Calculated properties

With r²SCAN, we obtain for the (111) surface of Lu2AgGa in Fm-3m a surface energy γ of 1.33 J/m².

Calculations on vanadium(V) oxide in #9 with r²SCAN+U yield a total magnetic moment per atom of 0.00 Bohr magnetons per atom.

Calculations on CdPt3O6 in Cmmm with r²SCAN yield an ε∞ (r2SCAN) of 11.29.

Calculations on Mg3Te2Se in #36 with r²SCAN+rVV10 yield a heat of formation of -1.17 eV per atom.

Calculations on SrHgCd2GeS6 in #9 with HSE yield a calculated minimum direct band gap of 2.82 eV, a calculated fundamental gap including spin–orbit effects of 2.81 eV and an energy above the convex hull of competing phases of 37 meV atom⁻¹.

Calculations on NbPo2 in #194 with r²SCAN+rVV10 yield a ρ of 9.37 g/cc, an energy above the convex hull of competing phases of 22 meV atom⁻¹ and an E_coh of 4.12 eV per atom.

With r²SCAN, we obtain for the Mn3FeZnAl3 (110) surface in #99 a workfunction of 4.42 eV.

With r²SCAN+rVV10, we obtain for Y3CoSi5 in #189 a heat of formation of -0.58 eV per atom.

With r²SCANh, we obtain for ordered In0.25Ga1.75O3 in #2 a calculated bandgap of 3.78 eV.

Calculations on K3NaCu4Se4 in Pmm2 with HSE yield a calculated bandgap of 2.47 eV.

With G0W0 with spin-orbit coupling, we obtain for ScSnSbO6 in #102 a calculated bandgap of 4.33 eV.

With HSE06 with spin-orbit coupling where it matters, averaged at 300 K, over all directions, we obtain for AgGaSi3H2Br3 in #12 (carriers: holes) a direction-averaged hole mass from HSE06 of 0.57 m_0.